DFT results

Crystal; Case; Method; Remark; Result
amorphous In0.5Hf0.3Ga0.2O1.65; -; r2SCAN+rVV10; a learned potential made the glass; volumetric mass density 7.30 g/cm3
amorphous Si0.51B0.31Al0.18O1.755; -; r2SCAN+rVV10; "a learned potential made the glass; this method failed its lab check; its conductivities tend to be low"; "Allen-Feldman thermal conductivity at 300 K 0.764 W m-1 K-1; thermal diffusivity a (T = 300 K) 0.454 mm²/s"
amorphous Sc2O3; Mg on Sc's site, mean over sites; HSE06 hybrid DFT; "this method missed its lab check; a learned potential made the glass; only 3 of 6 sites gave a value"; "vertical defect level above E_v, charge state 0 to -1 2.76 eV; 0 → -1 charge transition level below the conduction band bottom, atoms fixed in the relaxed structure of charge state 0 2.81 eV"
amorphous Ti0.59Ba0.24Ta0.17O1.845; -; r2SCAN meta-GGA; a learned potential made the glass; static relative permittivity 22.643
amorphous Al60Zr26Mg14 oxide; -; r2SCAN+rVV10; "a learned potential made the glass; this method failed its lab check; its conductivities tend to be low"; Allen–Feldman thermal conductivity κ_AF at T = 600 K 1.45 W m-1 K-1
amorphous Ta0.77Ti0.16Nb0.07O2.42; -; r2SCAN+rVV10; a learned potential made the glass; volumetric mass density 6.84 g/cm3
amorphous As17Ge23Se60; -; r2SCAN+rVV10; a learned potential made the glass; "electronic dielectric constant ε_el 7.16; static relative permittivity 10.3"
amorphous ZrO2; Hf on Zr's site, mean over sites, Fermi level at the valence band's top, against hcp Hf and ω-Zr; r2SCAN meta-GGA; "the same calculation in HSE06 failed its lab check; a learned potential made the glass"; "defect formation energy (q = +1) -0.44 eV; defect formation energy (q = 0) -0.19 eV; defect formation energy (q = -1) 3.62 eV"